Computed values

We ran r²SCAN ΔSCF on As on Te's site next to Cl on Te's site in zinc-blende CdTe [F-43m] (charge 0, atom: Cd with 1 As at 2.54 Å and 2 Te at 2.82 Å, 2.5 Å from the defect) (remark: such values missed their lab check, which had only other elements) and found that its core-level Cd 3d binding-energy shift (relative to the perfect crystal) is 0.01 eV, its initial-state part of the Cd 3d shift (relative to the perfect crystal) is -0.05 eV and its final-state (screening) part of the Cd 3d shift (relative to the perfect crystal) is 0.06 eV.
We ran HSE06 ΔSCF on r²SCAN geometries on Cd on Ga's site next to interstitial Be in wurtzite GaN [P63mc] (charge +1, atom: Cd with 4 N at 2.17 to 2.30 Å, part of the defect) (remark: such values missed their lab check, which had only other elements) and found that its core-level Cd 3d binding-energy shift (relative to Cd on Ga's site at charge -1) is 1.07 eV.